MgGa2SeSTe2 (space group P1) by PBEsol+D3(BJ) => formation energy from the elements -0.61 eV atom⁻¹
MgSn2 (space group P-62m) by OFR2 (remark: doubtful: it includes the strain energy of another functional's geometry) => formation energy from the elements 0.04 eV atom⁻¹
RuIr (space group R-3m) by r2SCAN meta-GGA => formation energy from the elements -0.01 eV atom⁻¹
SiGe7 (space group P-4m2) by rMS-RPBEl => formation energy from the elements 0.01 eV atom⁻¹
TiSi2-type titanium digermanide by DFT-LDA (remark: doubtful: it includes the strain energy of another functional's geometry) => formation energy from the elements -0.52 eV atom⁻¹
CuNiAl (space group P4mm) by HSE06 hybrid DFT => formation energy from the elements -0.22 eV atom⁻¹
Rb6Au4BrCl (space group I4/mmm) by r²SCAN+D4 (remark: doubtful: it includes the strain energy of another functional's geometry) => formation energy from the elements -0.88 eV atom⁻¹
K4OCl2 (space group I4/mmm) by WC (remark: doubtful: it includes the strain energy of another functional's geometry) => formation energy from the elements -1.58 eV atom⁻¹
In4P3As (space group P3m1) by DFT-LDA (remark: doubtful: it includes the strain energy of another functional's geometry) => formation energy from the elements -0.19 eV atom⁻¹
ScSBr (space group C2/m) by DFT-LDA => formation energy from the elements -1.92 eV atom⁻¹
Al2GaIn2As5 (space group I-4m2) by DFT-LDA => formation energy from the elements -0.33 eV atom⁻¹
BiAlZn2O6 (space group R3) by HSE06 hybrid DFT => formation energy from the elements -1.60 eV atom⁻¹
Sn2La6ON (space group Fm-3m) by HSE06 hybrid DFT => formation energy from the elements -1.35 eV atom⁻¹
ZnSnTe2 (space group P3m1) by r2SCAN meta-GGA (remark: doubtful: it includes the strain energy of another functional's geometry) => formation energy from the elements -0.30 eV atom⁻¹
Ga2In2Sb3As (space group P4mm) by PET-OMAD-S (machine-learned potential) => formation energy from the elements 0.03 eV atom⁻¹
SnAuSb (space group P3m1) by PET-MAD-S 1.6 (machine-learned potential) => formation energy from the elements -0.03 eV atom⁻¹
Ba4ZnIn (space group P4/mmm) by r2SCAN meta-GGA => formation energy from the elements -0.28 eV atom⁻¹
Ga2Ru2LaC (space group P4/mmm) by PET-OMAD-S (machine-learned potential) => formation energy from the elements -0.42 eV atom⁻¹
MgZnSe2 (space group R3m) by DFT (PBEsol) => formation energy from the elements -0.92 eV atom⁻¹
Sr2Bi2S5 (space group C2/m) by WC (remark: doubtful: it includes the strain energy of another functional's geometry) => formation energy from the elements -1.12 eV atom⁻¹
ZnCaCN (space group P4/nmm) by MACE-MPA-0 (machine-learned potential) => formation energy from the elements -0.31 eV atom⁻¹
Mg2CdHgTe4 (space group I-4) by SevenNet-0 (machine-learned potential) => formation energy from the elements -0.61 eV atom⁻¹
PbMgF6 (space group Fm-3m) by HSE06 hybrid DFT => formation energy from the elements -2.63 eV atom⁻¹
Cu2OSe (space group I-42d) by DFT (PBEsol) => formation energy from the elements -0.26 eV atom⁻¹
PtRu4Ti3 (space group Pmmm) by WC (remark: doubtful: it includes the strain energy of another functional's geometry) => formation energy from the elements -0.51 eV atom⁻¹
GaIn5S8 (space group I-4) by DFT-LDA (remark: doubtful: it includes the strain energy of another functional's geometry) => formation energy from the elements -0.71 eV atom⁻¹
Ti3ZrC2S2 (space group P3m1) by DFT-LDA => formation energy from the elements -1.49 eV atom⁻¹
In4TlIBr4 (space group Imm2) by DFT (PBEsol) => formation energy from the elements -0.69 eV atom⁻¹
RhTa5 (space group Cmmm) by HSE06 hybrid DFT => formation energy from the elements -0.25 eV atom⁻¹
TiNb3TaN5 (space group P3m1) by HSE06 hybrid DFT (remark: doubtful: it includes the strain energy of another functional's geometry) => formation energy from the elements -1.33 eV atom⁻¹
In2B2P3As (space group P-4m2) by PET-OMAD-S (machine-learned potential) => formation energy from the elements 0.05 eV atom⁻¹
Pd2SrP2 (space group P4/mmm) by PET-OMat-S (machine-learned potential) => formation energy from the elements -0.83 eV atom⁻¹